At the r2SCAN meta-GGA level, Mo3O9·H2O [Cm] shows a magnetic moment of 0.00 μB/atom. According to r2SCAN+rVV10, the cesium zirconium telluride CsZr2Te6 [Immm] has a formation energy of -0.98 eV/atom. According to r2SCAN meta-GGA, the thallium niobium telluride Tl3NbTe4 [I-43m] has a magnetic moment of 0.00 μB/atom. According to r2SCAN meta-GGA, the bismuth indium oxide BiIn3O6 [R3] has a magnetic moment of 0.00 μB/atom. At the r2SCAN+rVV10 level, SrSbS2I [P212121] shows a volume of 32.5 Å³/atom. According to r2SCAN meta-GGA, the barium tantalum niobium oxide BaTaNbO6 [Pmc21] has a calculated band gap of 3.21 eV. According to r2SCAN meta-GGA, Na3W4O12 [Im-3] has a density of 7.33 g/cm³, an energy above competing phases of -2 meV/atom, a cohesive energy of 5.97 eV/atom and a states at Fermi level of 0.17 per eV per atom. At the r2SCAN meta-GGA level, HfTi3CN3 [Pm-3m] shows a formation energy of -1.71 eV/atom. At the r2SCAN meta-GGA level, Ge(SH)2 [P21] shows a density of 2.21 g/cm³, an energy above competing phases of 53 meV/atom and a cohesive energy of 3.08 eV/atom. At the r2SCAN meta-GGA level, intermetallic CaCu4Zn [P-6m2] shows a root-mean-square Fermi velocity of 8.07 10⁵ m/s. At the r2SCAN meta-GGA level, cubic perovskite SrIrO3 shows a volume of 12.4 Å³/atom. According to r2SCAN, of the electrons alone, at long wavelengths, Li2Si7O15 [Aem2] has a birefringence of 0.010 and a refractive index of 1.525. According to r2SCAN+rVV10, LiTiCoSi [F-43m] has a density of 5.12 g/cm³, an energy above competing phases of -12 meV/atom and a cohesive energy of 4.68 eV/atom. According to r2SCAN+rVV10, LiAs3O4Cl2 [P1] has a formation energy of -1.38 eV/atom. At the phonons alone in PBEsol, at 300 K level, intermetallic Cu3Al [P63/mmc] shows a mean free path of electrons at 300 K of 19.9 nm. At the r2SCAN+rVV10 level, half-Heusler ZrRuTe shows a hole mass in the heaviest direction of 0.75 mₑ, a holes' distance to the next band at their edge of 0.00 eV, an electrons' least distance to the next band, among the states near their edge of 0.47 eV, a holes' least distance to the next band, among the states near their edge of 0.00 eV and a complexity factor of the electrons of 2.6. According to DFT (PBEsol), the magnesium boride Mg3B4 [Immm] has a logarithmic mean energy of the phonons that couple of 51.3 meV and a product of λ and the phonons' mean square energy of 1014 meV². According to r2SCAN, at 0 K, by one route, Mg3TeO6 [R3] has a spontaneous polarisation of 66.5 μC/cm². At the r2SCAN meta-GGA level, Li2Ge4O9 [Pca21] shows a density-of-states mass of the electrons of 0.43 mₑ, an electron mass in the lightest direction of 0.41 mₑ, an electron mass in the heaviest direction of 0.45 mₑ, an electrons' distance to the next band at their edge of 0.94 eV, a density-of-states mass of the holes of 3.81 mₑ and a hole mass in the lightest direction of 1.82 mₑ. According to DFT (PBEsol), the niobium nickel antimonide NbNi6Sb [P-6m2] has a resistivity at 300 K of a square wire 8 nm wide of 30.6 μΩ cm. At the r2SCAN+rVV10 level, RaI2 [Fm-3m] shows a shear modulus of 7.5 GPa and a Young's modulus of 20.3 GPa. At the r2SCAN meta-GGA level, LaGeSi [I41md] shows a volume of 23.0 Å³/atom. At the r2SCAN+rVV10 level, intermetallic LiBi3 [P4/mmm] shows a formation energy of -0.17 eV/atom. According to PBEsol with the coupling to phonons, perovskite CaNbO3 has a Sommerfeld coefficient γ of 4.93 mJ/(mol K²).